First-principles data

Calculations on As4 Hg3 In2 Se12 (P-42c, #112) with r²SCAN+rVV10 yield an atomic volume of 30.9 A^3/atom.